DFT results

At the r²SCAN+rVV10 level, YInSe3 in R3m shows a CBM effective mass of 0.21 m₀.
At the r²SCAN level, ZnGa4Sn in C2/m shows an imaginary part of the dielectric constant due to interband transitions at 3 eV of 11 and an imaginary part of the dielectric constant due to interband transitions at 5 eV of 2.3.